Computed values

Q: What does HSE06 hybrid DFT give for self-trapped holes (a peroxide at charge +2) in amorphous Ga-Zn oxide (Ga:Zn = 1:1) (remark: a learned potential made the glass; not checked against measurements, and a related check on crystals missed)?
A: The standard deviation of the transition level ε(+2/0) over sites at the valence band maximum is 0.24 eV and the standard deviation of the (+2/0) charge transition level above the VBM, across sites at the top of the valence band is 0.21 eV.

Q: What does HSE06 (relaxed in HSE06) give for self-trapped holes (a peroxide at charge +2) in amorphous In-Ga oxide (In:Ga = 1:5) (remark: a learned potential made the glass; not checked against measurements, and a related check on crystals missed)?
A: The standard deviation of the transition level ε(+2/0) over sites at the valence band maximum is 0.16 eV, the standard deviation of the transition level ε(+2/+1) over sites at the valence band maximum is 0.25 eV, the standard deviation of the transition level ε(+1/0) over sites at the valence band maximum is 0.12 eV, the standard deviation of the (+2/0) charge transition level above the VBM, across sites at the top of the valence band is 0.12 eV, the standard deviation of the (+2/+1) charge transition level above the VBM, across sites at the top of the valence band is 0.22 eV and the standard deviation of the (+1/0) charge transition level above the VBM, across sites at the top of the valence band is 0.08 eV.